Nb-doped Ir Σ5 (210)[001] symmetric tilt grain boundary (fcc), area per solute atom of 0.83 nm² by RPBE (remark: only its sign in r2SCAN was checked against measurements; the fracture surfaces are metastable) -> Rice-Wang change in the work of separation per solute atom (negative if embrittling) (solute left where the cleavage finds it) 0.35 eV
interstitial C near the interface between nitrided SiO2 and the (11-20) face of 4H-SiC, 0.1 Å from interface 2 inside amorphous SiO2, coordinated by 1 H + 1 N + 1 Si in the +2 charge state and by 1 O + 2 Si in the -2 state by r2SCAN meta-GGA (remark: one site in one model; one charge is only metastable; includes a wider rearrangement of the stack; its rebonding leaves an atom further out short of a bond; not converged with the cell's size; the same calculation in HSE06 missed its lab check) -> transition level above valence band of 4H-SiC (-1/-2) 2.78 eV
gas-phase dissociation Mn(EtCp)(OH)⁺ → Mn(EtCp)⁺ + OH by ωB97M-V//ωB97X-D3(BJ) (remark: not checked against measurements) -> dissociation energy at 0 K 3.28 eV
aqueous Zn–Se oxidation reaction between Br2 and the Zn(OH)(H2O)2–SeH molecular cluster model of ZnSe, stepwise oxidation mechanism, 3 additional explicit waters, etchant concentration 1 mol/L by ωB97M-V/SMD//B3LYP-D4 (remark: this method missed its lab check; the change with temperature is unreliable; the metal has fewer neighbors than in many solids, so may react far more easily than its film; the metal may hold too few waters; ωB97M-V's barriers on metals are below measured ones) -> Gibbs energy barrier at 80 °C (largest rise from the reactants or any minimum reached first) 24.6 kJ/mol, log10 of the Eyring rate per bond in s⁻¹ (80 °C, 1 mol/L of etchant) 9.2
the reaction AlH(CH3)2* → Al(CH3)2* + H* on Al/Co-terminated CoAl(110) precovered with 14.3 Al per nm², 0.91 nm² cell by harmonic transition-state theory on rev-vdW-DF2 (remark: this method missed its lab check on clean surfaces' barriers; it may split as it lands) -> log10 of the forward rate constant in s⁻¹ (200 °C) 11.9, log10 of the forward rate constant in s⁻¹ (300 °C) 12.2, log10 of the forward rate constant in s⁻¹ (400 °C) 12.4
ZnTe:In (F-43m, N_In = 2.8×10²⁰ cm⁻³, 1.56% of Zn sites), non-SOC calculation, ordered array of charge-neutral dopants, undoped r2SCAN+rVV10 cell parameters by r2SCAN meta-GGA (remark: not checked against measurements; its carriers are neither clearly free nor bound) -> mean energy of the minority-spin In s level in the conduction band (above the valence band edge) 2.12 eV, bottom of the minority-spin In s level in the conduction band (above the valence band edge) 2.02 eV, top of the minority-spin In s level in the conduction band (above the valence band edge) 2.18 eV, filling of the minority-spin In s level in the conduction band 0.0 %, share on In of the minority-spin In s level in the conduction band 36 %
AlEt3 adsorbed on W(110), with half a layer of O in threefold hollows (2×1), intact molecule, surface coverage 0.88 nm^-2 by vdW-DF2 (remark: at best metastable, as a reacted form is lower in r2SCAN+rVV10) -> shortest bond from adsorbate Al to surface O 2.04 Å
ZrSiO4 (I4_1/amd), P–vacancy defect pair (PSi–VO), charge 0, spin 1/2, about Cs symmetry, nucleus: Zr with 7 O at 2.12 to 2.28 Å, 3.67 Å from the atom with the most spin by PBEsol on HSE06 geometries (remark: not checked against measurements) -> quadrupole coupling eQVzz/h of ⁹¹Zr -44.3 MHz
(111)-oriented aluminum with 10.9 × 10¹⁴ chlorine atoms/cm² added to its bare surface, recoil ejection of AlCl from the surface, kick along the outward normal to the group fragment of 1 Al and 1 Cl as a whole with ligands that it shared with its neighbours, which has 7 Al-Al and 1 Cl-Al bonds to the surface and whose Al lies 5.66 Å below the highest atom, 0.83 nm² cell at 0 K by PBEsol on r2SCAN geometries (remark: the same calculation in r2SCAN missed its lab check on differences between elements' cohesive energies) -> frozen-atom removal energy (to take neutral fragment of 1 Al and 1 Cl far away with every atom frozen) 2.64 eV
2×1-reconstructed silicon (100) surface with each dimer capped by one OH and one H, every OH at the same end along the row, reaction O-H* + AlMe2(OiPr) → O-AlMe(OiPr)* + CH4 (first ligand exchange), in-plane supercell area of 1.18 nm² by transition-state theory on rev-vdW-DF2//r2SCAN+rVV10 (remark: r2SCAN+rVV10 missed its lab check on barriers) -> log10 of the rate constant of crossing the barrier in s⁻¹ (from the adsorbed state, 100 °C) 3.6, log10 of the rate constant of crossing the barrier in s⁻¹ (from the adsorbed state, 200 °C) 5.5, log10 of the rate constant of crossing the barrier in s⁻¹ (from the adsorbed state, 300 °C) 6.7, log10 of the rate constant of crossing the barrier in s⁻¹ (from the adsorbed state, 400 °C) 7.6
amorphous InGaO_x (In/Ga = 1/1), O atom (bonded to 1 In and 2 Ga; 2.63 Å from the defect) at an O vacancy holding one H (charge +1; as H on metal; the missing O was bonded to 3 In and 1 Ga; nearest metals Ga at 1.9 Å, In at 2.3 Å, In at 2.6 Å, In at 2.7 Å and Ga at 3.6 Å) by LAK on r2SCAN geometries (remark: such values missed their lab check; a learned potential made the glass) -> quadrupole coupling C_Q of ¹⁷O 4.32 MHz
clean, dimerized Si0.5Ge0.5(100) with p(2x2) dimer buckling, O atom (bonded to C, and to Si of the surface) of intact adsorbed CO2, adsorbate coverage of 0.82 per nm² by r2SCAN ΔSCF on r2SCAN+rVV10 geometries (remark: not checked against measurements; one random arrangement of the alloy) -> core-level O 1s binding-energy shift (relative to O bonded to C in gaseous CO2) -4.91 eV, initial-state part of the O 1s shift (relative to O bonded to C in gaseous CO2) -1.01 eV, final-state (screening) part of the O 1s shift (relative to O bonded to C in gaseous CO2) -3.90 eV
[Ga(C2H3O2)3(H2O)3]⁰(aq), octahedral, singlet, ligand bound by 3 carboxyl O; ligand, in any protonation state: acetate by ωB97M-V/SMD//B3LYP-D4 with no outer waters -> HOMO energy -10.540 eV, LUMO energy (may be a diffuse state) 0.603 eV, continuum solvation energy -100.7 kJ/mol, dipole moment 3.94 D
amorphous In-Ga-Zn oxide (In:Ga:Zn = 2:1:1), random atom, defect-free by HSE06 ΔSCF on r2SCAN geometries (remark: not checked against measurements; a learned potential made the glass) -> core-level O 1s binding-energy shift (relative to its element's mean in the defect-free film, mean over the 5 sites where it's bonded to 1 In, 1 Ga and 1 Zn) -0.10 eV, core-level Zn 2p binding-energy shift (relative to its element's mean in the defect-free film, mean over 16 sites) -0.16 eV, core-level Zn 2p binding-energy shift (relative to its element's mean in the defect-free film, lowest of 16 sites) -0.57 eV, core-level Zn 2p binding-energy shift (relative to its element's mean in the defect-free film, highest of 16 sites) 0.47 eV, scatter (1σ) of the core-level Zn 2p binding-energy shift (over 16 sites) 0.29 eV
wurtzite AlN (P63mc), Si on Al's site next to Ti on Al's site, charge +1, spin 1/2, about C1 symmetry, nucleus: Al with 4 N at 1.87 to 1.95 Å, 3.17 Å from the atom with the most spin by r2SCAN on HSE06 geometries (remark: the isotropic part lacks core polarization) -> isotropic ²⁷Al hyperfine coupling a 14.0 MHz, axial ²⁷Al hyperfine coupling b (A∥ = a + 2b) 1.25 MHz
wurtzite ZnO, clean (10-10) surface, ordered monolayer of the phosphonic acid C11H26NO3P (R-PO(OH)2 → RPO3H* + H*, R = 11-aminoundecyl, H* on a surface anion), coverage 3.98 molecules nm⁻², 2 per surface cell by rev-vdW-DF2 (remark: a proton has passed between the heads, so the equation gives their average form) -> number of gauche bonds in the tails 0 per cell, mean number of bonds to the surface 1.5 per molecule, mean bond length from the molecule's O to the surface's Zn 1.94 Å
first saddle point on the reaction path for Ta–O bond rupture by HF in water-solvated TaO(OH)2-OTaO(OH)2 (cluster model for Ta2O5), 6 further explicit waters, etchant at 1 mol/L, a path on which the metal first binds the new group; at this point: Ta-F forms and 2 H transfers by ωB97M-V/SMD//B3LYP-D4 -> Ta-O Wiberg bond order (bond to the leaving group) 0.72, intrinsic atomic orbital charge on the central Ta 1.93 e, intrinsic atomic orbital charge on the leaving O -0.81 e, Ta-F Wiberg bond order (forming bond) 0.09
bare Mo(100) following bromine adsorption, 7.6 × 10¹⁴ cm⁻² Br added, surface area of 0.79 nm² per cell by rev-vdW-DF2//r2SCAN+rVV10 (remark: r2SCAN+rVV10 missed its lab check on level shifts; r2SCAN+rVV10's magnetism here may be an artefact) -> work function 4.68 eV, change in work function from the unmodified surface 0.32 eV
beta-Si3N4, substitutional S on the N site (SN), charge state -3, C1 symmetry, close to Cs by HSE06 at r2SCAN's lattice -> mean distance from S to 2 Si neighbours (for the defect's S) 2.241 Å
MgO, F–Sc defect pair (FO–ScMg), charge 0, spin 1, about Cs symmetry, nucleus: O with 5 Mg at 2.05 to 2.11 Å and 1 Sc at 2.26 Å, 2.26 Å from the atom with the most spin by r2SCAN on HSE06 geometries (remark: the ground state is unsure) -> quadrupole coupling eQVzz/h of ¹⁷O -0.38 MHz, net spin on the atom (in its Voronoi cell) 0.033 electrons
thermal ALD of Ru on Ru(0001) from RuH2(PF3)4, then CH3CH2I, then H2, doses: 10 Pa for 2 s then 100 Pa for 10 s then 100 Pa for 10 s, with 5 s purges by a mean-field microkinetic model on optB88-vdW//rev-vdW-DF2 (worse than guessing on published processes) (remark: this model missed its lab check; unlimited, CVD-like growth from an endless supply of gas) -> net Ru growth per cycle (400 °C) 0.92 atoms/nm²
GaN, Mn–vacancy defect pair (MnGa–VGa), charge +1, spin 2, about C1 symmetry, nucleus: Mn with 4 N at 1.68 to 1.86 Å, part of the defect and with the most spin by HSE06 hybrid DFT (remark: not checked against measurements; a state with opposed spins is lower; the ground state is unsure) -> quadrupole coupling eQVzz/h of ⁵⁵Mn -31.1 MHz, field-gradient asymmetry η 0.88
amorphous InGaO_x (In/Ga = 1/5), Ga atom (bonded to 4 O at 1.77 to 1.87 Å), defect-free, melt-quenched sample 6 by LAK on r2SCAN geometries (remark: such values missed their lab check; a learned potential made the glass) -> quadrupole coupling C_Q of ⁷¹Ga -14.8 MHz
monoclinic HfO2, La–Cu defect pair (La_Hf–Cu_i), total magnetization (μB): 1 for q = -1, 0 for q = -2 by DD-r2SCAN (remark: one charge is never the lowest (negative U); such barriers missed their lab check, and real ones can be far lower) -> Marcus capture barrier (electron capture at charge -1) 0.01 eV
germanium on the indium site with added hydrogen near the interface of a-HfO2 on a-In2O3, at a depth of 3.1 Å in amorphous In2O3 from interface 1 by HISS (remark: one site in one model; includes a wider rearrangement of the stack; its depth differs with its charge; not checked against measurements) -> binding energy (positive if bound) relative to a free H atom (Fermi level at the VBM of amorphous In2O3) 6.05 eV, binding energy (positive if bound) relative to a free H atom (Fermi level at mid-gap of amorphous In2O3) 4.57 eV
reaction SiH2I2* → SiH2I* + I* on Si-terminated CoSi2(111) precovered with 3.6 CO per nm², in-plane cell area 1.12 nm² by optB88-vdW//rev-vdW-DF2 (remark: the same calculation in rev-vdW-DF2 missed its lab check on clean surfaces' barriers; any barrier to entering the layer is left out) -> energy of the transition state relative to the gas-phase reactant -0.25 eV
hydroxylated m-ZrO2(-111) slab with 4.5 bridge-bonded OH per nm² of surface, C atom (bonded to 3 H and In, and to Zr of the surface) of intact adsorbed InMe3, adsorbate coverage of 0.75 per nm² by r2SCAN on r2SCAN+rVV10 geometries (remark: a bond of the surface opens) -> Bader charge of C (ground state) -0.48 e, Bader charge of C (with the core hole, counting its charge) -1.22 e, adsorbate's gain of Bader electrons with the core hole (which overstates the charge transfer) 0.17
rutile GeO2, F–vacancy defect pair (FO–VO), charge 0, spin 1/2, about C2v symmetry, nucleus: O with 3 Ge at 1.87 to 1.98 Å, 1.98 Å from the atom with the most spin, mean of 2 alike by r2SCAN on HSE06 geometries (remark: in a test radical the isotropic part was over 25% off the all-electron value) -> isotropic ¹⁷O hyperfine coupling a -15.8 MHz, axial ¹⁷O hyperfine coupling b (A∥ = a + 2b) -1.64 MHz
V_O+H complex in a-InTiO with In:Ti = 5:1, E_F − E_CBM = 0, vs. ½O2 and ½H2 by HSE06 (relaxed in HSE06) (remark: a learned potential made the glass; not checked against measurements; single trapped electrons weren't searched, and may be lower in hybrids; some of its traps are shallow in r2SCAN, and may ionise in a larger cell; at some sites another trap is over 1 eV lower) -> standard deviation over sites of the formation energy (charge -1) 0.78 eV
4H-SiC (P63mc), Ti on C's site, 4H polytype, hexagonal (h) C site, charge +1, 1 unpaired electron, Ti relaxed off the site, like an interstitial beside a vacancy, no free-carrier scattering, 1e20 defects/cm³, averaged over directions by r2SCAN + T-matrix and Boltzmann transport (remark: this method missed its lab check on dopants that give free carriers; leaves out scattering by the defect's spin or reorientation) -> lattice thermal conductivity at 300 K (with only the defect's mass change) 265 W/(m K)
(101)-oriented alpha-cristobalite SiO2 with 4.9 Q3 Si-OH surface sites per nm², band of the skeletal bend at CH bonded to two C and Ir (mixed with the rock of CH2 bonded to two C; the highest in wavenumber of 4 such; one mode per cell) at the reacting site after the step O-H* + Ir(MeCp)(chd) → O-Ir(chd)* + MeCpH (chd = 1,3-cyclohexadiene), in-plane cell area of 1.6 nm² by rev-vdW-DF2 (remark: not checked against measurements; the product may have lower forms) -> infrared intensity (per cell, field normal to the surface) 0.0 km/mol
amorphous GaZnO_x (Ga/Zn = 1/2), O atom (bonded to 1 Ga and 2 Zn; 2.64 Å from the defect) at an O vacancy holding one H (charge +1; as H on metal; the missing O was bonded to 1 Ga and 2 Zn; nearest metals Ga at 1.7 Å, Zn at 2.0 Å, Zn at 2.1 Å, Ga at 3.0 Å and Zn at 3.4 Å) by r2SCAN meta-GGA (remark: such values missed their lab check; a learned potential made the glass; the sign means little, as η is near 1) -> quadrupole coupling C_Q of ¹⁷O 3.74 MHz, field-gradient asymmetry η 0.99